Q: What does revTPSS give for Cr4BC (Fdd2) (remark: doubtful: it includes the strain energy of another functional's geometry)?
A: The formation energy referenced to the Fddd phases of Cr2B and Cr2C is -18.98 meV/atom.